{"formula": "monoclinic HfO2", "sg": "P21/c", "case": "Y on Hf's site next to interstitial Cu, charge +1, spin 1/2, about C1 symmetry", "xc": "r2SCAN on HSE06 geometries", "summed spin population Σρ(Cu) [electrons]": 0.56, "summed spin population Σρ(Hf) [electrons]": -0.01, "summed spin population Σρ(O) [electrons]": 0.45, "summed spin population Σρ(Y) [electrons]": 0.00}
{"formula": "alpha-quartz SiO₂", "sg": "P3₂21", "case": "S_O–Cuᵢ complex, q = 0, S = 1/2, approximately C1 symmetry", "xc": "HSE06", "remark": "this charge is never the stable one", "summed spin population Σρ(Cu) [electrons]": 0.31, "summed spin population Σρ(O) [electrons]": 0.23, "summed spin population Σρ(S) [electrons]": 0.23, "summed spin population Σρ(Si) [electrons]": 0.23}